DFT results

crystal, space group, case, functional, result, measured
hexagonal zirconium ruthenium phosphide, -, -, r2SCAN, mean on-site force constant Φ_ii of Zr 174 N/m; mean on-site force constant Φ_ii of Ru 178 N/m; mean on-site force constant Φ_ii of P 187 N/m, -
MgSrBaSbP, "Cmc21, orthorhombic", at 300 kelvin, r2SCAN+rVV10, median heat-carrier speed in the most thermally conductive direction 1.7 km s⁻¹; median relaxation time τ of the heat carriers in the direction of maximum thermal conductivity 13 ps, -
anatase HfO2, I41/amd, -, r2SCAN, static dielectric constant κ 12.7, HfO2 (phase not stated): static permittivity 25 (gate dielectric)
Sc2MnSe4, "C2/m, monoclinic", at 600 kelvin, r2SCAN, median mean free path (MFP) of heat-conducting phonons 6.7 nm; thermal-conductivity-weighted median phonon group velocity 2.3 km s⁻¹; thermal-conductivity-weighted median phonon lifetime 2.8 ps, -
Cd2HgSe2S, "Cmc21, orthorhombic", -, HSE06 + SOC, ratio of a-axis electrical conductivity to relaxation time at 600 K without doping 7.3e-05 ×10¹⁸ per Ω m s; ratio of a-axis electrical conductivity to relaxation time at 900 K without doping 0.0050 ×10¹⁸ per Ω m s; b-axis electrical conductivity per relaxation time σ/τ of the undoped material at 600 K 7.6e-05 ×10¹⁸ per Ω m s; b-axis electrical conductivity per relaxation time σ/τ of the undoped material at 900 K 0.0053 ×10¹⁸ per Ω m s; intrinsic electrical conductivity in the c direction divided by the relaxation time at 600 K 8.2e-05 ×10¹⁸ per Ω m s; intrinsic electrical conductivity in the c direction divided by the relaxation time at 900 K 0.0057 ×10¹⁸ per Ω m s, -
VAg5S4F2, "Amm2, orthorhombic", -, r2SCAN, longitudinal piezoelectric e constant maximised over direction 0.72 C/m2; absolute value of the hydrostatic piezoelectric modulus d_h 5.9 pC/N; (k_t²)_max 6.1 %; maximum effective transverse piezoelectric stress constant of a clamped thin film 1.39 C/m2, -
NbTaMgO6, "P21212, orthorhombic", at 300 kelvin, r2SCAN, median mean free path (MFP) of heat-conducting phonons 53 nm; thermal-conductivity-weighted median phonon group velocity 3.0 km s⁻¹; thermal-conductivity-weighted median phonon lifetime 17 ps, -
Sc2HfVO6, R3, -, r2SCAN+U and HSE06, optical dielectric constant 4.38; ionic dielectric constant 10.8; real part of the refractive index 2.09; optical anisotropy Δn 0.050; electronic zero-frequency reflectivity R(0) 0.125; electronic polarisability 14.9 Å³ per formula unit, -